Computed values

formula & symmetry & theory & calculated energy gap [eV] \\
\hline
Tl4Ge3Br12 & I4/mmm & HSEsol & 0.00 \\